First-principles data

* EuAs₂O₆ in P3̄1m, #162: DFT-r2SCAN percentage of solar radiation absorbed by an opaque slab 90 %, luminous transmittance T_lum for a 10 nm thin film 98 %, width of the energy range where the principal components of Re ε differ in sign 0.00 eV, mean ε2 over 800–2500 nm (interband only, no Drude term) 2.5
* Zr₂VZnN in P4/mmm, #123: DFT-r2SCAN percentage of solar radiation absorbed by an opaque slab 46 %, luminous transmittance T_lum for a 10 nm thin film 18 %, width of the energy range where the principal components of Re ε differ in sign 0.00 eV, mean ε2 over 800–2500 nm (interband only, no Drude term) 30